Calculated properties

## monoclinic GeSe₂O₆ (011) in P2₁/c
r2SCAN+rVV10 results
electron affinity at the semilocal level: 2.96 eV
ionisation energy I at the semilocal level: 7.79 eV

## cubic BaK₆Br₈ (100) in Fm-3m
r2SCAN+rVV10 results
electron affinity at the semilocal level: 1.37 eV
ionisation energy I at the semilocal level: 6.51 eV

## monoclinic NaAlMo₂O₈ (sodium aluminum molybdate) in C2/c, (001) surface plane
r2SCAN+rVV10 results
electron affinity at the semilocal level: 2.87 eV
ionisation energy I at the semilocal level: 7.11 eV

## clinopyroxene MnCaGe₂O₆ (110)
r2SCAN+U+rVV10 results
electron affinity at the semilocal level: 3.91 eV
ionisation energy I at the semilocal level: 5.76 eV

## monoclinic WSb₂O₆ (11-1) in C2/m
r2SCAN+rVV10 results
remark: a learned potential puts a cut that couldn't be used 0.06 J/m² lower; the crystal distorts in a learned potential
electron affinity at the semilocal level: 4.40 eV
ionisation energy I at the semilocal level: 6.23 eV

## monoclinic Zn₂HgTe₃ (010) in Cc
r2SCAN+rVV10 results
electron affinity at the semilocal level: 4.13 eV
ionisation energy I at the semilocal level: 5.21 eV

## orthorhombic Bi₂Ag₄O₅ (101) in Pnna
DFT-r2SCAN results
electron affinity at the semilocal level: 2.97 eV
ionisation energy I at the semilocal level: 5.08 eV

## trigonal ZnMg₂O₃ (10-12) in P-3m1
r2SCAN+rVV10 results
electron affinity at the semilocal level: 1.40 eV
ionisation energy I at the semilocal level: 5.32 eV

## orthorhombic MoVAlO₇ (100) in Pnma
DFT-r2SCAN results
electron affinity at the semilocal level: 6.38 eV
ionisation energy I at the semilocal level: 8.99 eV

## tetragonal ZrBa₃O₅ (100) in I4/mcm
r2SCAN+rVV10 results
remark: about 1.8 eV more on a face of like energy; the crystal distorts in a learned potential
electron affinity at the semilocal level: -0.98 eV
ionisation energy I at the semilocal level: 2.09 eV

## Cd2SnO4 in Pbam, (010) surface
r2SCAN+rVV10 results
electron affinity at the semilocal level: 5.17 eV
ionisation energy I at the semilocal level: 6.30 eV

## NdVO4 in I41/amd, (100) surface
r2SCAN+rVV10 results
remark: 4f levels left out
electron affinity at the semilocal level: 4.44 eV
ionisation energy I at the semilocal level: 7.81 eV

## orthorhombic ZnGeN2 in Pna21, (010) surface
DFT-r2SCAN results
electron affinity at the semilocal level: 4.00 eV
ionisation energy I at the semilocal level: 6.29 eV

## monoclinic In₂Te₅ (diindium pentatelluride) in Cc, (001) surface plane
r2SCAN+rVV10 results
electron affinity at the semilocal level: 3.90 eV
ionisation energy I at the semilocal level: 5.02 eV

## tetragonal Ga₂InAg₃Se₆ (110) in I-4
r2SCAN+rVV10 results
electron affinity at the semilocal level: 4.89 eV
ionisation energy I at the semilocal level: 5.65 eV

## tetragonal SnGa₄Sb₂Te (110) in I-42m
r2SCAN+rVV10 results
electron affinity at the semilocal level: 4.20 eV
ionisation energy I at the semilocal level: 4.64 eV

## orthorhombic NbLa₃O₇ (101) in Cmcm
DFT-r2SCAN results
remark: the crystal distorts in a learned potential
electron affinity at the semilocal level: 2.64 eV
ionisation energy I at the semilocal level: 5.98 eV

## ZnC2S2O6F6 in R-3, (0001) surface
r2SCAN+rVV10 results
electron affinity at the semilocal level: 1.25 eV
ionisation energy I at the semilocal level: 7.95 eV

## orthorhombic Ti₂PbBaO₆ (010) in Amm2
DFT-r2SCAN results
remark: a learned potential puts a cut that couldn't be used 0.17 J/m² lower
electron affinity at the semilocal level: 3.40 eV
ionisation energy I at the semilocal level: 5.67 eV

## wolframite indium orthotantalate (010)
DFT-r2SCAN results
electron affinity at the semilocal level: 3.01 eV
ionisation energy I at the semilocal level: 7.26 eV

## beta-lithium beryllium silicate (010)
r2SCAN+rVV10 results
electron affinity at the semilocal level: 0.19 eV
ionisation energy I at the semilocal level: 7.08 eV

## tetragonal AlHg₂AgTe₄ (001) in I-42m
r2SCAN+rVV10 results
electron affinity at the semilocal level: 4.51 eV
ionisation energy I at the semilocal level: 5.06 eV

## tetragonal In₂MgGeN₄ (110) in I-42m
r2SCAN+rVV10 results
electron affinity at the semilocal level: 4.56 eV
ionisation energy I at the semilocal level: 5.70 eV

## monoclinic In₂Li₂SiS₆ (010) in Cc
r2SCAN+rVV10 results
electron affinity at the semilocal level: 4.32 eV
ionisation energy I at the semilocal level: 6.91 eV

## tetragonal GaMg₂AgS₄ (110) in I-42m
DFT-r2SCAN results
electron affinity at the semilocal level: 3.76 eV
ionisation energy I at the semilocal level: 6.37 eV

## rhombohedral ScY₃O₆ (21-34) in R-3
DFT-r2SCAN results
remark: about 0.3 eV less on a face of like energy
electron affinity at the semilocal level: 0.33 eV
ionisation energy I at the semilocal level: 5.53 eV

## monoclinic AsSe₂ (001) in C2
r2SCAN+rVV10 results
electron affinity at the semilocal level: 4.15 eV
ionisation energy I at the semilocal level: 5.01 eV

## SrCa4O5 in C2/m, (101) surface
r2SCAN+rVV10 results
electron affinity at the semilocal level: 0.25 eV
ionisation energy I at the semilocal level: 4.29 eV

## orthorhombic SrGa₂S₄ (strontium gallium sulfide) in Cccm, (011) surface plane
r2SCAN+rVV10 results
electron affinity at the semilocal level: 3.58 eV
ionisation energy I at the semilocal level: 6.66 eV

## tetragonal Al₂SrTe₄ (100) in I422
r2SCAN+rVV10 results
electron affinity at the semilocal level: 3.93 eV
ionisation energy I at the semilocal level: 5.70 eV

## rhombohedral Sc₂Zn₂O₅ (11-20) in R3m
r2SCAN+rVV10 results
electron affinity at the semilocal level: 2.35 eV
ionisation energy I at the semilocal level: 5.37 eV

## orthorhombic gadolinium orthochromite (121)
r2SCAN+U+rVV10 results
electron affinity at the semilocal level: 2.82 eV
ionisation energy I at the semilocal level: 5.78 eV